Computed values

Q: What does r²SCAN + SOC give for conduction electrons in half-Heusler BiNiSc (space group F-43m) (remark: The undoped crystal's own electrons and holes change the coefficient by 10 μV/K or more up to 10¹⁹ per cm³ at 300 K, up to 10²⁰ at 600 K and up to 10²⁰ at 900 K, and the second set's often at heavier doping and lower temperature too. Those values, of which some even have their sign reversed, hang on the gap, and on giving electrons and holes the same relaxation time. HSE06 gives these bands a gap of 0.18 eV)?
A: The thermopower at 900 K for a doping level of 1e+18 cm⁻³ is -6 μV/K, the thermopower at 900 K for a doping level of 1e+19 cm⁻³ is -24 μV/K, the thermopower at 900 K for a doping level of 1e+20 cm⁻³ is -165 μV/K and the thermopower at 900 K for a doping level of 1e+21 cm⁻³ is -156 μV/K.

Task: estimate the HSE06 + SOC result for holes in zinc tetraphosphide (ZnP4) (space group P41212).
Answer: thermopower at 900 K for a doping level of 1e+18 cm⁻³ 789 μV/K, thermopower at 900 K for a doping level of 1e+19 cm⁻³ 593 μV/K, thermopower at 900 K for a doping level of 1e+20 cm⁻³ 395 μV/K and thermopower at 900 K for a doping level of 1e+21 cm⁻³ 194 μV/K

Task: estimate the HSE06 + SOC result for conduction electrons in PbSe2O6 (space group P21/c).
Answer: thermopower at 900 K for a doping level of 1e+18 cm⁻³ -667 μV/K, thermopower at 900 K for a doping level of 1e+19 cm⁻³ -469 μV/K, thermopower at 900 K for a doping level of 1e+20 cm⁻³ -274 μV/K and thermopower at 900 K for a doping level of 1e+21 cm⁻³ -100 μV/K

Q: What does HSE06 + SOC give for conduction electrons in Tl2SrSe2O8 (space group R-3m)?
A: The thermopower at 900 K for a doping level of 1e+18 cm⁻³ is -696 μV/K, the thermopower at 900 K for a doping level of 1e+19 cm⁻³ is -499 μV/K, the thermopower at 900 K for a doping level of 1e+20 cm⁻³ is -305 μV/K and the thermopower at 900 K for a doping level of 1e+21 cm⁻³ is -139 μV/K.

Q: What does r²SCAN + SOC give for conduction electrons in HgMg4S5 (space group R3m)?
A: The thermopower at 900 K for a doping level of 1e+18 cm⁻³ is -484 μV/K, the thermopower at 900 K for a doping level of 1e+19 cm⁻³ is -288 μV/K and the thermopower at 900 K for a doping level of 1e+20 cm⁻³ is -107 μV/K.

Q: What does HSE06 + SOC give for holes in Co2TaScSb2 (space group Pmn21)?
A: The thermopower at 900 K for a doping level of 1e+18 cm⁻³ is 666 μV/K, the thermopower at 900 K for a doping level of 1e+19 cm⁻³ is 508 μV/K, the thermopower at 900 K for a doping level of 1e+20 cm⁻³ is 316 μV/K and the thermopower at 900 K for a doping level of 1e+21 cm⁻³ is 162 μV/K.

Q: What does r²SCAN + SOC give for conduction electrons in Cu2SrSiSe4 (space group I222) (remark: The undoped crystal's own electrons and holes change the coefficient by 10 μV/K or more up to 10¹⁸ per cm³ at 900 K, and the second set's often at heavier doping and lower temperature too. Those values hang on the gap, and on giving electrons and holes the same relaxation time. r2SCAN usually makes a gap too narrow. HSE06 gives these bands a gap of 1.31 eV)?
A: The thermopower at 900 K for a doping level of 1e+18 cm⁻³ is -323 μV/K, the thermopower at 900 K for a doping level of 1e+19 cm⁻³ is -326 μV/K and the thermopower at 900 K for a doping level of 1e+20 cm⁻³ is -156 μV/K.

Task: estimate the r²SCAN + SOC result for conduction electrons in LaB2O4Cl (space group P-1) (remark: The electrons are so heavy that they may hop rather than move in bands, which the calculation assumes).
Answer: thermopower at 900 K for a doping level of 1e+18 cm⁻³ -946 μV/K, thermopower at 900 K for a doping level of 1e+19 cm⁻³ -748 μV/K, thermopower at 900 K for a doping level of 1e+20 cm⁻³ -549 μV/K and thermopower at 900 K for a doping level of 1e+21 cm⁻³ -351 μV/K